Within PBEsol+DMFT, MgMn6Se5Te2 (space group R3m) (remark: not the ground state) is found to have a calculated energy gap of 1.9 eV.

Ag2CuAsTe4 (space group I-4) was studied in MACE-MPA-0 (machine-learned potential) (remark: without LO-TO splitting), where its maximum zone-center phonon frequency (no LO-TO splitting) equals 176 cm^-1.

Within DFT (PBEsol), Cd4MgSeTe4 (space group R3m) is found to have an E_f of -0.5 eV atom⁻¹.

Within r2SCAN+D3(BJ), Freon 13 (CClF3) (space group Cmc21) is found to have a calculated min. direct gap of 7.185 eV.